Calculated properties

Q: What does r²SCAN give for OsY [Pm-3m]?
A: The magnetic moment is 0.00 μB per atom.

Q: What does r²SCAN give for Cs2Ge3Pt4Si [P-4m2]?
A: The magnetic moment is 0.00 μB per atom.

Q: What does HSEsol give for MgAl2SiC3 [P21/c]?
A: The magnetic moment is 0.00 μB per atom.

Q: What does r²SCAN give for Au2CsSb2Th [P63/mmc]?
A: The magnetic moment is 0.00 μB per atom.

Q: What does r2SCAN+rVV10 give for BeGaAsTe [Pmm2]?
A: The magnetic moment is 0.00 μB per atom.

Q: What does r²SCAN give for FeGa [Pmna]?
A: The magnetic moment is 0.00 μB per atom.

Q: What does r2SCAN+rVV10 give for Cs3F7Mg2 [I4/mmm]?
A: The magnetic moment is 0.00 μB per atom.

Q: What does HSE06 give for AsNaS2 [R-3]?
A: The magnetic moment is 0.00 μB per atom.